tetragonal Sc3Pd12Sb (space group P4/mmm), neutral Sc monovacancy (site 1 of 2), 32-atom supercell, referenced to the pure elements by GAM (remark: doubtful: it includes the strain energy of another functional's geometry) => defect formation energy 4.27 eV
tetragonal W8Cr (space group I4/mmm) by r2SCAN+rVV10 => volume 15.4 A^3/atom
orthorhombic Ag3PSe4 (space group Pmn21), substitutional Bi on the P site, 1 in every 4 substituted by DFT (r2SCAN) => a 8.131 Å, lattice parameter b 7.233 Å, lattice parameter c 6.869 Å, doped-site bond distance d_avg, averaged over the 4 nearest neighbours 2.660 Å, change in average atomic volume 3.586 %
orthorhombic CuFe2S3 (space group Pnma), (010) facet, slab thickness = 9.6 Å by HISS (remark: doubtful) => calculated smallest valence-to-conduction band gap at the same k-point 1.454 eV
1T-ZrTe2 (space group P-3m1), Fe substituting for Zr, 1 in 9 by PBEsol+DMFT => maximum PM-phase persistent d-shell moment 2.393 μ_B, largest unscreened (instantaneous) d-shell local moment 2.649 μ_B
double perovskite La2FeCoO6 (space group R-3), (11-20) facet, slab thickness = 5.4 Å by DFT (r2SCAN) => conduction band minimum below the vacuum level 4.20 eV
tetragonal MnCoS2 (space group P-4m2), freestanding sheet, 3-layer stack by r2SCAN+D3(BJ) => cleavage energy 0.47 J/m²
tetragonal MnFe2Al (space group I4/mmm), substitutional Zn on the Al site, 1 in every 8 substituted by DFT (PBEsol) => a 3.959 Å, lattice parameter c 5.590 Å, doped-site bond distance d_avg, averaged over the 8 nearest neighbours 2.432 Å, change in average atomic volume 0.013 %
orthorhombic ScHfZr2 (space group Pnma), substitutional Ta on the Zr site (site 2 of 2), 1 in every 16 substituted by MS-PBEl (remark: doubtful: it includes the strain energy of another functional's geometry) => substitution energy 0.65 eV
Heusler ScPd2Sn by PET-OMat-S (machine-learned potential) => formation enthalpy -0.88 eV atom⁻¹
rhombohedral ScInGaCrO6 (space group R3) by DFT (PBEsol) => C44 85.09 GPa, max. Γ phonon freq. (computed cell) 643.4 1/cm, largest local magnetic moment (spin contribution) 2.488 μ_B, mixing enthalpy with respect to R3 ScIn2CrO6 and R3 ScGa2CrO6 2.014 meV per atom, Poisson's ratio from the Hill-averaged bulk and shear moduli 0.318, polycrystalline P-wave velocity 7.284 km s⁻¹
monoclinic HfRuCo2B (space group P2/m), substitutional Ir on the Ru site, 1 in every 6 substituted by MACE-MPA-0 (machine-learned potential) => substitution energy -0.33 eV